First-principles data

Q: What does DFT-HSE06 give for Ag2Al2STe3 [P1] (P1 order with 42% unlike pairs)?
A: The ρ_calc is 5.037 g/cc, the mean nearest-neighbor separation is 2.520 angstrom, the cell parameter a is 7.286 angstrom, the b lattice parameter is 7.294 angstrom and the lattice constant c is 8.820 angstrom.

Task: estimate the r2SCAN+rVV10 result for SnMoS2Se2 [C2/m].
Answer: ρ_calc 5.411 g/cc, mean nearest-neighbor separation 2.481 angstrom, cell parameter a 13.13 angstrom, b lattice parameter 3.534 angstrom, lattice constant c 6.583 angstrom and lattice angle β of the conventional cell 118.7 deg

Task: estimate the DFT-HSE06 result for TaTl2SBr5 [I4mm].
Answer: ρ_calc 5.851 g/cc, mean nearest-neighbor separation 2.740 angstrom, cell parameter a 7.306 angstrom, lattice constant c 10.86 angstrom and average distance from the Tl site to its 12 nearest neighbors 3.720 angstrom

Experiment gives unstrained Ag3PO4 (P-43n) a density of 6.37 g/cm³.
Task: estimate the DFT-HSE06 result for cubic trisilver phosphate (+0.75% biaxial strain in the (001) plane).
Answer: ρ_calc 6.213 g/cc, mean nearest-neighbor separation 1.863 angstrom, minimum distance from O to its nearest neighbors 1.546 angstrom, longest O bond length in the first coordination shell 1.546 angstrom and perpendicular strain ε_⊥ along the (001) normal -0.900 %

Q: What does DFT-r2SCAN give for TaNbPtCo3 [R3m] (remark: doubtful: the cells may be in different spin or electronic states, so their differences needn't come from the stated change)?
A: The ρ_calc is 13.32 g/cc, the mean nearest-neighbor separation is 2.529 angstrom, the lattice constant c is 12.26 angstrom and the average distance from the Pt site to its 6 nearest neighbors is 2.464 angstrom.

Task: estimate the DFT-r2SCAN result for intermetallic AgCu2 [Cmcm].
Answer: ρ_calc 9.648 g/cc, mean nearest-neighbor separation 2.535 angstrom, cell parameter a 8.624 angstrom, b lattice parameter 4.392 angstrom, lattice constant c 4.271 angstrom and average distance from the Ag site to its 12 nearest neighbors 2.723 angstrom

Q: What does DFT-r2SCAN give for intermetallic Hf3Fe4In [R-3m]?
A: The ρ_calc is 12.11 g/cc, the mean nearest-neighbor separation is 2.647 angstrom, the cell parameter a is 4.393 angstrom, the lattice constant c is 21.51 angstrom and the average distance from the In site to its 8 nearest neighbors is 2.721 angstrom.

Q: What does DFT-r2SCAN give for Zr3Ti2Si3 [Cmcm]?
A: The ρ_calc is 5.253 g/cc, the mean nearest-neighbor separation is 2.602 angstrom, the cell parameter a is 3.793 angstrom, the b lattice parameter is 11.30 angstrom, the lattice constant c is 13.39 angstrom and the average distance from the Ti site to its 4 nearest neighbors is 2.545 angstrom.

Q: What does DFT-PBEsol give for Y5SiS4 [I4/m]?
A: The ρ_calc is 4.718 g/cc, the mean nearest-neighbor separation is 2.753 angstrom, the cell parameter a is 8.748 angstrom, the lattice constant c is 5.526 angstrom and the average distance from the Y site to its 6 nearest neighbors is 2.765 angstrom.

Task: estimate the DFT-r2SCAN result for the platinum palladium silicide Pt2Pd3Si4 [P3m1].
Answer: ρ_calc 9.389 g/cc, mean nearest-neighbor separation 2.392 angstrom, cell parameter a 3.621 angstrom, lattice constant c 12.80 angstrom and d_avg (Pd site to first-shell neighbours) 2.618 angstrom

Q: What does DFT-PBEsol give for intermetallic Mo3Re5 [P4/mmm]?
A: The ρ_calc is 17.00 g/cc, the mean nearest-neighbor separation is 2.681 angstrom, the cell parameter a is 3.098 angstrom, the lattice constant c is 12.41 angstrom and the d_avg (Re site to first-shell neighbours) is 2.840 angstrom.

Q: What does rev-vdW-DF2 give for the zirconium tungsten sulfide ZrW2S8 [P-3m1]?
A: The ρ_calc is 4.272 g/cc, the mean nearest-neighbor separation is 2.218 angstrom, the cell parameter a is 7.252 angstrom, the lattice constant c is 6.105 angstrom and the average distance from the Zr site to its 6 nearest neighbors is 2.532 angstrom.

Q: What does DFT-r2SCAN give for Ni6Al5Sn [Cmmm]?
A: The ρ_calc is 6.788 g/cc, the mean nearest-neighbor separation is 2.468 angstrom, the cell parameter a is 4.081 angstrom, the b lattice parameter is 12.28 angstrom, the lattice constant c is 5.912 angstrom and the average distance from the Sn site to its 8 nearest neighbors is 2.590 angstrom.

Q: What does r2SCAN+rVV10 give for the indium scandium aluminum oxide InSc2AlO5 [P3m1]?
A: The ρ_calc is 4.430 g/cc, the mean nearest-neighbor separation is 2.063 angstrom, the cell parameter a is 3.106 angstrom, the lattice constant c is 13.98 angstrom and the average distance from the In site to its 3 nearest neighbors is 2.433 angstrom.

Task: estimate the DFT-PBEsol result for CaZn7O12 [Im-3].
Answer: ρ_calc 5.591 g/cc, mean nearest-neighbor separation 1.955 angstrom, cell parameter a 7.427 angstrom and d_avg (Zn site to first-shell neighbours) 1.965 angstrom

Q: What does DFT-r2SCAN give for WPt4Ni3 [I4/mmm]?
A: The ρ_calc is 17.44 g/cc, the mean nearest-neighbor separation is 2.633 angstrom, the cell parameter a is 3.841 angstrom, the lattice constant c is 14.72 angstrom and the average distance from the Ni site to its 12 nearest neighbors is 2.677 angstrom.

Q: What does DFT-PBEsol give for the samarium oxide SmO2 [C2/m]?
A: The ρ_calc is 7.505 g/cc, the mean nearest-neighbor separation is 2.024 angstrom, the cell parameter a is 6.500 angstrom, the b lattice parameter is 3.953 angstrom, the lattice constant c is 6.342 angstrom and the lattice angle β of the conventional cell is 97.95 deg.

Q: What does DFT-r2SCAN give for Pb4ZnSeTe4 [Imm2]?
A: The ρ_calc is 5.923 g/cc, the mean nearest-neighbor separation is 2.955 angstrom, the cell parameter a is 4.710 angstrom, the b lattice parameter is 4.720 angstrom, the lattice constant c is 37.42 angstrom and the average distance from the Pb site to its 4 nearest neighbors is 3.092 angstrom.

Task: estimate the DFT-HSE06 result for half-Heusler PtTiGe [F-43m] (+1.5% uniaxial strain along [110]).
Answer: ρ_calc 9.993 g/cc, mean nearest-neighbor separation 2.565 angstrom, minimum distance from Pt to its nearest neighbors 2.564 angstrom, longest Pt bond length in the first coordination shell 2.582 angstrom and mean strain normal to the load axis -0.443 %

Q: What does DFT-r2SCAN give for Mg2Y3Sn [P-3m1]?
A: The ρ_calc is 4.496 g/cc, the mean nearest-neighbor separation is 3.186 angstrom, the cell parameter a is 5.320 angstrom, the lattice constant c is 6.540 angstrom and the average distance from the Sn site to its 8 nearest neighbors is 3.249 angstrom.

Task: estimate the DFT-PBEsol result for intermetallic Y2AuZn3 [P4mm].
Answer: ρ_calc 8.165 g/cc, mean nearest-neighbor separation 2.803 angstrom, cell parameter a 3.315 angstrom, lattice constant c 10.56 angstrom and average distance from the Zn site to its 10 nearest neighbors 2.971 angstrom

Task: estimate the r2SCAN+D3(BJ) result for HfSnPtSe6 [P3m1].
Answer: ρ_calc 7.346 g/cc, mean nearest-neighbor separation 2.626 angstrom, cell parameter a 3.757 angstrom, lattice constant c 17.87 angstrom and average distance from the Se site to its 3 nearest neighbors 2.626 angstrom

Q: What does r2SCAN+rVV10 give for cobaltic chloride [C2/m]?
A: The ρ_calc is 3.463 g/cc, the mean nearest-neighbor separation is 2.236 angstrom, the cell parameter a is 5.714 angstrom, the b lattice parameter is 9.894 angstrom, the lattice constant c is 5.891 angstrom and the lattice angle β of the conventional cell is 107.8 deg.

Task: estimate the DFT-r2SCAN result for Nb3AlN2 [P63/mmc].
Answer: ρ_calc 7.036 g/cc, mean nearest-neighbor separation 2.293 angstrom, cell parameter a 3.087 angstrom, lattice constant c 19.09 angstrom and d_avg (Nb site to first-shell neighbours) 2.182 angstrom